Calculated properties

formula	symmetry	system	theory	remark	result
FeAlGe	P4/nmm, no. 129	Hg incorporated on the Al sublattice, 1-in-8 replacement	r2SCAN	-	electronic DOS in a window of about ±0.4 eV centered on the Fermi energy 0.491 states/eV per atom; spin polarization ratio near the Fermi energy -5.63 %; net spin magnetisation per cell 11.87 μB; maximum spin magnetic moment on a single atom 1.911 μB
Au2Zn2In	I4/mmm, no. 139	neutral Au on the Zn site, supercell of 25 atoms	r2SCAN	-	electronic DOS in a window of about ±0.4 eV centered on the Fermi energy 0.318 states/eV per atom
Sc4GaN3	P6_3/mmc, no. 194	W incorporated on the Sc sublattice (3-fold site), 3.12% W substitution	WC	-	electronic DOS in a window of about ±0.4 eV centered on the Fermi energy 0.232 states/eV per atom
In3Al2As5	C2/m, no. 12	neutral As vacancy (site 1 of 3), supercell of 30 atoms	BEEF-vdW	-	electronic DOS in a window of about ±0.4 eV centered on the Fermi energy 0.361 states/eV per atom
TaNbIn	I4mm, no. 107	Sn incorporated on the In sublattice, 1-in-9 replacement	HSE06	-	electronic DOS in a window of about ±0.4 eV centered on the Fermi energy 0.530 states/eV per atom
Pd4In3Al	R3	Zn substituting for In, 1 in 12	HISS	-	electronic DOS in a window of about ±0.4 eV centered on the Fermi energy 0.278 states/eV per atom
ZrMo3S8	P-6m2, no. 187	-	rev-vdW-DF2	-	electronic DOS in a window of about ±0.4 eV centered on the Fermi energy 0.146 states/eV per atom
La4Pt3Ni	Pmm2, no. 25	-	PBEsol	-	electronic DOS in a window of about ±0.4 eV centered on the Fermi energy 0.737 states/eV per atom
Mo2AsS2	P-1, no. 2	neutral As vacancy, supercell of 30 atoms	PBEsol	-	electronic DOS in a window of about ±0.4 eV centered on the Fermi energy 0.364 states/eV per atom
La4O	Pm-3m, no. 221	-	HSE06	-	electronic DOS in a window of about ±0.4 eV centered on the Fermi energy 0.927 states/eV per atom
Hf4CoAg	P4/mmm, no. 123	Au incorporated on the Ag sublattice, 1-in-4 replacement	PBEsol+SOC	-	electronic DOS in a window of about ±0.4 eV centered on the Fermi energy 0.734 states/eV per atom; net spin magnetisation per cell 1.98 μB; maximum spin magnetic moment on a single atom 0.641 μB; maximum absolute local orbital moment 0.045 μB
TiRhPtPd	P-1, no. 2	-	HSE06	-	electronic DOS in a window of about ±0.4 eV centered on the Fermi energy 0.514 states/eV per atom
Ti2Te3	R-3	neutral Ti vacancy (6-fold site), 30-atom cell	MS0	-	electronic DOS in a window of about ±0.4 eV centered on the Fermi energy 0.565 states/eV per atom
WRuIr2O8	Cmm2, no. 35	neutral Ir vacancy (site 2 of 2), supercell of 24 atoms	LDA	-	electronic DOS in a window of about ±0.4 eV centered on the Fermi energy 0.465 states/eV per atom
In4GaAlSb6	C2, no. 5	Cd incorporated on the In sublattice (site 2 of 4), 1-in-12 replacement	HISS	-	electronic DOS in a window of about ±0.4 eV centered on the Fermi energy 0.316 states/eV per atom
TiSnTaS6	Cm, no. 8	neutral S self-interstitial, supercell of 27 atoms	rVV10	-	electronic DOS in a window of about ±0.4 eV centered on the Fermi energy 0.368 states/eV per atom
Hf2WCr3	R-3m	neutral Cr vacancy, 24-atom cell	LDA	-	electronic DOS in a window of about ±0.4 eV centered on the Fermi energy 0.970 states/eV per atom
ZrTi6Sn4	R-3m, no. 166	-	revTPSS	-	electronic DOS in a window of about ±0.4 eV centered on the Fermi energy 1.055 states/eV per atom
Ta3Nb5As3P5	Cm, no. 8	neutral interstitial H, supercell of 32 atoms	HISS	-	electronic DOS in a window of about ±0.4 eV centered on the Fermi energy 0.213 states/eV per atom
Hf3TaSe8	P-3m1, no. 164	-	rVV10	-	electronic DOS in a window of about ±0.4 eV centered on the Fermi energy 0.269 states/eV per atom
Zr2TiNb3N6	P3m1, no. 156	B incorporated on the N sublattice (site 3 of 6), 1-in-24 replacement	r2SCAN	-	electronic DOS in a window of about ±0.4 eV centered on the Fermi energy 0.367 states/eV per atom
Hf2Ni3CuAl2	P3m1, no. 156	Fe incorporated on the Ni sublattice (next to 3 Al, 1 Cu, 4 Hf and 3 Ni), 8.33% Fe substitution	HISS	-	electronic DOS in a window of about ±0.4 eV centered on the Fermi energy 0.338 states/eV per atom
W7Mo	R-3m	-	HSE06	-	electronic DOS in a window of about ±0.4 eV centered on the Fermi energy 0.367 states/eV per atom
ThSi2-type YSi2	I4_1/amd, no. 141	Ga incorporated on the Si sublattice, 1-in-36 replacement	r2SCAN	-	electronic DOS in a window of about ±0.4 eV centered on the Fermi energy 0.400 states/eV per atom
Ti6VSb2	P-62m, no. 189	-	PBEsol	-	electronic DOS in a window of about ±0.4 eV centered on the Fermi energy 1.016 states/eV per atom
Ta5NbN3	R3, no. 146	neutral Nb vacancy, supercell of 36 atoms	r2SCAN	-	electronic DOS in a window of about ±0.4 eV centered on the Fermi energy 0.388 states/eV per atom
BaAuGe	P6_3/mmc, no. 194	Rb incorporated on the Ba sublattice, 25% Rb substitution	r2SCAN	-	electronic DOS in a window of about ±0.4 eV centered on the Fermi energy 0.696 states/eV per atom
La2Au3AgSi4	P-4m2, no. 115	-	r2SCAN	-	electronic DOS in a window of about ±0.4 eV centered on the Fermi energy 0.307 states/eV per atom
Sr3SbO6	R-3, no. 148	K incorporated on the Sr sublattice (site 1 of 2), 1-in-12 replacement	r²SCAN+SOC	doubtful: the average over energy may be far from the value at the Fermi level itself, and can even change the other way	electronic DOS in a window of about ±0.4 eV centered on the Fermi energy 0.855 states/eV per atom
Hf2Si	I4/mcm	Cu substituting for Hf, 6.25% Cu	N12	-	electronic DOS in a window of about ±0.4 eV centered on the Fermi energy 0.606 states/eV per atom
WAl4	Cm, no. 8	Mo incorporated on the W sublattice (10-fold site), 1-in-6 replacement	LDA	-	electronic DOS in a window of about ±0.4 eV centered on the Fermi energy 0.336 states/eV per atom
CaZn4Si3	P4/mmm	neutral Ca interstitial, 32-atom cell	r2SCAN	-	electronic DOS in a window of about ±0.4 eV centered on the Fermi energy 0.197 states/eV per atom